DFT results

Crystal	Space group	Theory	Remark	Magnetic moment per atom [μB/atom]	measured
orthorhombic Ag2Ba2O5	Pbam, #55	r2SCAN meta-GGA	-	0.00	-
ScTiSb	P4/nmm	r2SCAN meta-GGA	-	0.00	-
orthorhombic MnTiGe	Pnma, #62	r2SCAN meta-GGA	-	0.00	-
TbFeSi	P4/nmm	r2SCAN meta-GGA	4f moments left out	0.00	saturation moment per atom = 1.37 μB (PbFCl type)